Calculated properties

When a Ga atom (bonded to 5 O at 1.88 to 2.04 Å) in In-Ga-O in the amorphous phase (In:Ga at. ratio 1:5) (defect-free quenched configuration #3) is calculated with r2SCAN (remark: such values missed their lab check; a learned potential made the glass), the ⁷¹Ga C_Q is 16.4 MHz and the asymmetry parameter of the nuclear quadrupole interaction is 0.76.

When Si-site As neighboring N at an interstitial site in 4H-silicon carbide (4H polytype, charge +1, C1 symmetry, local vibrational mode: the 2nd highest of 4) is calculated with r2SCAN, the fraction of the mode's kinetic energy localized on the defect's N atom is 0.62, the fractional contribution to the mode kinetic energy from a C neighbour 1.35 Å away from the N of the defect is 0.12, the fractional contribution to the mode kinetic energy from a Si neighbour 1.70 Å away from the N of the defect is 0.10, the fractional contribution to the mode kinetic energy from a Si neighbour 1.72 Å away from the N of the defect is 0.06, the fractional contribution to the mode kinetic energy from a Si atom in the neighbourhood of the defect is 0.02 and the angle of the mode eigenvector to the crystallographic c axis at the defect's nitrogen atom is 38 degrees.

We ran HSE06 (partly with r2SCAN force constants) + T-matrix and Boltzmann transport on Ga-site Fe in indium gallium zinc oxide (R3m) (ordered structure, neutral charge state, 5 unpaired electrons, defect concentration 1×10²⁰ cm⁻³) (remark: the same calculation in r2SCAN missed its lab check; leaves out scattering by the defect's spin or reorientation; the real, disordered material conducts heat much less well) and found that its mean rate of pure mass-difference scattering of phonons by defects at 1.5 THz is 0.020 ns⁻¹.

When AlAs (space group F-43m) doped with 6.8×10²⁰ cm⁻³ S occupying 3.12% of the As sublattice (periodically doped with neutral impurities, r2SCAN cell parameters from before doping, excluding SOC) is calculated with LAK on r2SCAN geometries (remark: not checked against measurements), the electron Fermi energy (EF − Ec) from the unperturbed host band structure at the same carrier concentration is 0.301 eV and the rigid-band density of states at the Fermi level of the undoped host at the same electron concentration is 3.9e+21 per eV per cm³.

When an O atom (bonded to C and Ti) of intact adsorbed Ti(OMe)4 on hydroxylated m-HfO₂(1̄11) with terminal and bridging OH coverages of 2.3 and 2.3 nm⁻² (θ = 0.76 nm⁻²) is calculated with PBEsol ΔSCF on r2SCAN+rVV10 geometries (remark: its lab check passed, but had no case like this; a bond of the surface opens), the binding energy Eb of the oxygen 1s level with respect to the vacuum level of the surface without adsorbates (calibrated to one measured line) is 537.58 eV and the EB(O 1s) − EB(substrate O 1s) is 2.23 eV.

When a surface O atom (bonded to H and Si, and to Ta of the adsorbate; donating an H bond to O; 0.2 Å below the adsorbate-free surface's top heavy atom) beside intact adsorbed TaBr5 on α-cristobalite SiO₂(101) slab with single (Q3) silanols at a coverage of 4.9 nm⁻² (θ = 0.61 nm⁻²) is calculated with r2SCAN ΔSCF on r2SCAN+rVV10 geometries (remark: its lab check passed, but had no case like this), the binding energy Eb of the oxygen 1s level with respect to the vacuum level of the surface without adsorbates (calibrated to one measured line) is 539.09 eV, the EB(O 1s) − EB(substrate O 1s) is 1.12 eV, the O 1s initial-state shift vs. the substrate line is 1.35 eV and the final-state term of ΔEB(O 1s) relative to the substrate peak is -0.23 eV.

We ran LAK on r2SCAN geometries on an In atom (bonded to 5 O; 2.67 Å from the defect) at interstitial H (charge +1; as a hydroxyl; nearest metals In at 2.3 Å, In at 2.6 Å, In at 2.7 Å, In at 2.7 Å and Ga at 3.0 Å) in amorphous In-Ga oxide (In:Ga = 2:1) (remark: such values missed their lab check, which had only other elements; a learned potential made the glass) and found that its quadrupole coupling constant C_Q of ¹¹⁵In is 188 MHz.

When an O atom (bonded to 3 In; 2.81 Å from the defect) at an O vacancy holding one H (charge +1; as H on metal; the missing O was bonded to 3 In and 1 Zn; nearest metals In at 2.0 Å, Zn at 2.0 Å, In at 2.3 Å, In at 2.4 Å and Ga at 3.2 Å) in In-Ga-Zn oxide (amorphous, 2:1:1 metal atomic ratio) is calculated with LAK on r2SCAN geometries (remark: such values missed their lab check; a learned potential made the glass), the ¹⁷O quadrupolar coupling constant C_Q is 4.80 MHz.

We ran r2SCAN+rVV10 on antipolar o-ZrO₂ (Pbca) with 6.25% of cation sites occupied by La and 6.25% by Nb (film constrained in plane to the (001) net of the polar phase, biaxially strained by -2%, own lowest-energy orientation, alloy modeled by one Zr₂₈La₂Nb₂O₆₄ SQS) and found that its average AIM (Bader) charge of La is 2.15 e, its average AIM (Bader) charge of Zr is 2.69 e, its average AIM (Bader) charge of Nb is 2.88 e and its average AIM (Bader) charge of O is -1.33 e.

We ran RPBE on r2SCAN+rVV10 geometries on Hf/1H-WSe₂ free-standing monolayer with a four-Se vacancy cluster made of two adjacent empty columns (one Hf atom) (remark: the same calculation in r2SCAN+rVV10 missed its lab check; at its deepest site the atom has taken the place of one W, which it pushed off) and found that its E_ads at the most favorable site, referenced to the isolated atom, positive for binding is 5.15 eV and its relative energy of the deepest site (zero: adatom on pristine sheet) is -4.17 eV.

We ran r2SCAN with HSE06 band edges on Li-site Ir in trigonal LN (remark: a charge may not be stable; a further charge may be stable) and found that its lowest value of q among the stable charge states is -2 e.

We ran HSE06 at r2SCAN's lattice on B-site C in boron nitride (F4̄3m) (charge -1, Cs symmetry, atom: the defect's C, with 3 N and 1 B as neighbours) and found that its Einstein frequency along the stiffest axis (all other atoms fixed) is 1049 1/cm.